YPt2GaSi (space group P4/nmm) | PBEsol | softest optical mode frequency at q = 0 (negative if unstable) 55.54 cm⁻¹
Fe<sub>5</sub>Co<sub>3</sub>PdNi (space group P4mm) | r²SCAN (remark: doubtful: it relaxed to a cell whose proportions differ from the given one's by over 8%) | softest optical mode frequency at q = 0 (negative if unstable) 75.70 cm⁻¹
Pt<sub>5</sub>Cu<sub>2</sub>Ga (space group Pbam) | PET-OMAD-S (machine-learned potential) | softest optical mode frequency at q = 0 (negative if unstable) 40.95 cm⁻¹
magnesium metagermanate (space group P2<sub>1</sub>/m) | MACE-MPA-0+D3(BJ) (machine-learned potential) | softest optical mode frequency at q = 0 (negative if unstable) 85.29 cm⁻¹
PdTl2Cl6 (space group Fm-3m) | PBEsol | softest optical mode frequency at q = 0 (negative if unstable) 27.90 cm⁻¹
ScCo<sub>2</sub>ZnGe<sub>2</sub> (space group P-3m1) | MACE-MPA-0 (machine-learned potential) | softest optical mode frequency at q = 0 (negative if unstable) 122.2 cm⁻¹
BaNiGe2 (space group R-3m) | MACE-MPA-0 (machine-learned potential) | softest optical mode frequency at q = 0 (negative if unstable) 87.98 cm⁻¹
TiIrPdCu (space group F-43m) | SevenNet-l3i5 (machine-learned potential) | softest optical mode frequency at q = 0 (negative if unstable) 72.10 cm⁻¹